Calculated properties

## hexagonal Br$_{3}$La, (0001) biaxial strain, ε = +2.4%
PBEsol results
remark: without LO-TO splitting
highest zone-center phonon: 152 cm-1

## Cs2AuBiI6 in P4/mmm
r2SCAN results
density: 5.276 g/cm³
mean distance to the nearest neighbour: 3.225 Å
lattice constant a: 6.014 Å
lattice constant c: 12.47 Å
mean distance from the Bi site to its 6 nearest neighbours: 3.032 Å

## Ag$_{2}$NiSn in Fm-3m, no. 225
PBEsol results
formation energy: 0.14 eV/atom

## AsLiSe$_{2}$ in C2/m, no. 12, initial space group C2/m
PBE+D3 results
remark: without LO-TO splitting
highest zone-center phonon: 267 cm-1

## AlGa$_{2}$InO$_{6}$ in R3, no. 146
PBE results
remark: without LO-TO splitting
highest zone-center phonon: 645 cm-1

## CdPbSe$_{2}$ in P3m1, no. 156
B3PW91 results
calculated band gap: 1.83 eV

## Se$_{4}$SnTa in P-3m1, no. 164
LDA results
density of states within about 0.2 eV of the Fermi level: 0.344 states/eV per atom

## O$_{6}$Pb$_{2}$SnTi in P4mm, no. 99
PBEsol results
calculated band gap: 1.64 eV

## As$_{2}$MgSi in P3m1, no. 156
PBEsol+D3 results
density of states within about 0.2 eV of the Fermi level: 0.253 states/eV per atom
mean Fermi velocity: 3.002 10⁵ m/s

## Fe$_{2}$NiPt in Pmmm, no. 47
WC results
density of states within about 0.2 eV of the Fermi level: 0.626 states/eV per atom
mean Fermi velocity: 4.120 10⁵ m/s
spin polarisation near the Fermi level: -37.85 %
largest spin moment on one atom: 2.647 μB

## wurtzite AlAs in P63mc
HSE06+D3(BJ) results
calculated smallest direct gap: 2.528 eV
expt.: AlAs (cubic, F-43m): smallest direct gap 2.95 eV

## Sb$_{2}$Se$_{2}$Te, isolated sheet, uniaxially strained in-plane by +0.75%, normal to a shortest lattice vector
PET-MAD-S 1.6 (machine-learned potential) results
energy relative to the unstrained cell: 0.306 meV/atom
uniaxial stress, positive in tension: 0.415 N/m